amorphous In-Ga-Zn oxide (In:Ga:Zn = 5:1:3), Zn atom (neighbours O at 1.98, 2.00, 2.06 and 2.35 Å; H at 1.68 Å; nearest metal Zn at 2.65 Å; 1.68 Å from the defect) at interstitial H (charge -1; as H on metal; nearest metals Zn at 1.7 Å, In at 1.9 Å, Zn at 2.6 Å, In at 3.2 Å and In at 3.3 Å) / r2SCAN ΔSCF (remark: not checked against measurements; a learned potential made the glass; usually not the lowest form at this charge; includes a lasting rearrangement of the glass; without the cell's charged background, about 0.2 eV higher per unit of positive charge) / core-level Zn 2p binding-energy shift (relative to its element's mean in the defect-free film): 0.18 eV
non-crystalline In-Zn oxide of metal composition In:Zn = 1:2, Zn atom (with a share of the trapped electrons; neighbours O at 1.96, 1.99 and 2.08 Å; nearest metal Zn at 2.44 Å; 1.65 Å from the defect) at an O vacancy (charge 0; the missing O was bonded to 3 Zn; nearest metals Zn at 1.5 Å, Zn at 1.7 Å, Zn at 1.7 Å, Zn at 2.9 Å and Zn at 3.2 Å) / LAK ΔSCF on r2SCAN geometries (remark: not checked against measurements; a learned potential made the glass) / core-level Zn 2p binding-energy shift (relative to its element's mean in the defect-free film): 0.06 eV
amorphous 1:3:6 indium-gallium-zinc oxide, Zn atom (neighbours O at 1.90, 1.92, 2.00 and 2.13 Å; nearest metal Zn at 2.78 Å; 2.34 Å from the defect) at an O vacancy (charge +2; the missing O was bonded to 1 Ga and 2 Zn; nearest metals Zn at 2.3 Å, Zn at 2.4 Å, Ga at 2.5 Å, Zn at 2.9 Å and Ga at 3.0 Å) / LAK ΔSCF on r2SCAN geometries (remark: not checked against measurements; a learned potential made the glass; without the cell's charged background, about 0.2 eV higher per unit of positive charge) / core-level Zn 2p binding-energy shift (relative to its element's mean in the defect-free film): 0.71 eV
amorphous SiO2 on amorphous InGaZnO4, Zn atom (bonded to 4 O at 1.92 to 2.07 Å; 2.4 Å from the defect's centre; 6.1 Å into the amorphous InGaZnO4 from the other interface) at an O vacancy with added H (charge +3; 6.3 Å into the amorphous InGaZnO4 from the interface) in a stack / r2SCAN ΔSCF on HSE06 geometries (remark: atoms' shifts narrowly missed their lab check; one small model of the interface; includes a wider rearrangement of the stack; an unsure alignment; atoms move off their sites; the passivant doesn't stay bonded at the defect) / core-level Zn 2p binding-energy shift (relative to the same atom without the defect): 1.07 eV
non-crystalline In-Zn oxide of metal composition In:Zn = 1:3, Zn atom (neighbours O at 1.91, 1.99 and 2.07 Å; H at 1.62 Å; nearest metal Zn at 2.74 Å; 1.62 Å from the defect) at interstitial H (charge -1; as H on metal; nearest metals Zn at 1.6 Å, Zn at 1.7 Å, Zn at 2.0 Å, Zn at 2.6 Å and Zn at 3.4 Å) / LAK ΔSCF on r2SCAN geometries (remark: not checked against measurements; a learned potential made the glass; usually not the lowest form at this charge; without the cell's charged background, about 0.2 eV higher per unit of positive charge) / core-level Zn 2p binding-energy shift (relative to its element's mean in the defect-free film): -0.13 eV
amorphous 3:1:1 indium-gallium-zinc oxide, Zn atom (neighbours O at 1.91, 1.99 and 2.00 Å; H at 1.62 Å; nearest metal In at 3.01 Å; 1.62 Å from the defect) at an O vacancy with one H 3.9 Å away (charge -1; as H on metal; the missing O was bonded to 2 In and 1 Zn; the metals nearest to the vacant site are Ga at 1.1 Å, Zn at 1.8 Å, Zn at 2.0 Å, In at 3.3 Å and Zn at 3.4 Å) / HSE06 ΔSCF on r2SCAN geometries (remark: not checked against measurements; a learned potential made the glass; it may ionize in a larger cell; metals trap two of the electrons, and in HSE06 such forms are almost never as stable as charge +1; without the cell's charged background, about 0.2 eV higher per unit of positive charge) / core-level Zn 2p binding-energy shift (relative to its element's mean in the defect-free film): -0.06 eV
a-InGaZnO4 at a low density of 5.24 g/cm³, metal atom (of those within 4 Å) whose 1s level changes most at interstitial H (charge +1) / r2SCAN ΔSCF (remark: not checked against measurements; a learned potential made the glass; without the cell's charged background, about 0.2 eV higher per unit of positive charge; some sites include a lasting rearrangement of the glass) / core-level Zn 2p binding-energy shift (relative to its element's mean in the defect-free film, mean over 16 sites where that is Zn): 0.33 eV / core-level Zn 2p binding-energy shift (relative to its element's mean in the defect-free film, lowest of 16 sites where that is Zn): -0.16 eV / core-level Zn 2p binding-energy shift (relative to its element's mean in the defect-free film, highest of 16 sites where that is Zn): 1.02 eV / core-level Zn 2p binding-energy shift (relative to its element's mean in the defect-free film, mean over the 12 sites where it's bonded to 4 O): 0.24 eV
corundum (alumina), Zn(Al)–Cl(O) pair, charge 0, atom: Zn with 5 O at 1.86 to 2.41 Å and 1 Cl at 2.35 Å, part of the defect / PBEsol ΔSCF on r2SCAN geometries (remark: such values missed their lab check, which had only other elements) / core-level Zn 2p binding-energy shift (relative to Zn on Al's site at charge -1): 0.84 eV
amorphous Ga-Zn oxide (Ga:Zn = 1:5), Zn atom (neighbours O at 1.96, 1.98 and 1.99 Å; H at 1.67 Å; nearest metal Zn at 2.96 Å; 1.67 Å from the defect) at interstitial H (charge -1; as H on metal; nearest metals Zn at 1.7 Å, Zn at 1.8 Å, Zn at 2.9 Å, Zn at 3.0 Å and Ga at 3.1 Å) / HSE06 ΔSCF on r2SCAN geometries (remark: not checked against measurements; a learned potential made the glass; usually not the lowest form at this charge; without the cell's charged background, about 0.2 eV higher per unit of positive charge) / core-level Zn 2p binding-energy shift (relative to its element's mean in the defect-free film): 0.35 eV
amorphous HfO2 film on amorphous In3GaZn2O8, Zn atom (bonded to 3 O at 1.86 to 1.92 Å; 1.3 Å from the defect's centre; 1.5 Å into the amorphous In3GaZn2O8 from the interface) at an O vacancy with added 2 H (charge +4; 0.3 Å into the amorphous In3GaZn2O8 from the interface) in a stack / PBEsol ΔSCF on HSE06 geometries (remark: atoms' shifts narrowly missed their lab check; one small model of the interface; includes a wider rearrangement of the stack; the passivant doesn't stay bonded at the defect) / core-level Zn 2p binding-energy shift (relative to the same atom without the defect): 1.61 eV / initial-state part of the Zn 2p shift (relative to the same atom without the defect): 1.84 eV / final-state (screening) part of the Zn 2p shift (relative to the same atom without the defect): -0.23 eV
non-crystalline In-Zn oxide of metal composition In:Zn = 1:5, Zn atom (neighbours O at 1.98, 1.98 and 2.05 Å; H at 1.74 Å; nearest metal Zn at 2.89 Å; 1.74 Å from the defect) at an O vacancy holding one H (charge -1; as H on metal; the missing O was bonded to 1 In and 3 Zn; nearest metals Zn at 1.9 Å, Zn at 2.0 Å, Zn at 2.1 Å, In at 2.6 Å and Zn at 3.1 Å) / LAK ΔSCF on r2SCAN geometries (remark: not checked against measurements; a learned potential made the glass; metals trap two of the electrons, and in HSE06 such forms are almost never as stable as charge +1; without the cell's charged background, about 0.2 eV higher per unit of positive charge) / core-level Zn 2p binding-energy shift (relative to its element's mean in the defect-free film): 0.39 eV
non-crystalline Ga-Zn oxide of metal composition Ga:Zn = 1:1, Zn atom (neighbours O at 1.89, 2.02, 2.06 and 2.15 Å; nearest metal Ga at 2.80 Å; 2.44 Å from the defect) at interstitial H (charge +1; as a hydroxyl; nearest metals Zn at 2.4 Å, Zn at 2.5 Å, Zn at 2.5 Å, Ga at 3.0 Å and Zn at 3.0 Å) / HSE06 ΔSCF on r2SCAN geometries (remark: not checked against measurements; a learned potential made the glass; without the cell's charged background, about 0.2 eV higher per unit of positive charge) / core-level Zn 2p binding-energy shift (relative to its element's mean in the defect-free film): 0.58 eV